Within r2SCAN, a neutral missing Se atom in AuGa2Se4 (P-42m) (28-site supercell) is found to have a density of states within about 0.4 eV of the Fermi level of 0.358 states/eV per atom.
HfNiP (Pnma) was studied in mBEEF, where its density of states within about 0.4 eV of the Fermi level equals 0.471 states/eV per atom.